Calculated properties

Crystal & System & Theory & Remark & ΔE of dissociation at 0 K [eV] \\
\hline
loss of Cl⁺ from gas-phase HfCl$_{3}$(NCO)⁺ leaving neutral HfCl$_{2}$(NCO) & - & ωB97M-V//ωB97X-D3(BJ) & not checked against measurements & 7.19 \\
IrH(CO)$_{2}$⁺ + CO dissociation channel of isolated IrH(CO)$_{3}$⁺ & - & ωB97M-V//ωB97X-D3(BJ) & not checked against measurements & 1.52 \\
removal of one neutral bromine atom from gaseous SiFBr$_{2}$I⁻ to leave SiFBrI⁻ & - & ωB97M-V//ωB97X-D3(BJ) & not checked against measurements & 2.00 \\
gas-phase dissociation hfac⁺ (rearranged) → CF3CCHC(O)CF3⁺ (rearranged) + O & parent molecule: the neutral radical of the hexafluoroacetylacetonato ligand & ωB97M-V//ωB97X-D3(BJ) & not checked against measurements; the ion is at best metastable & 3.80 \\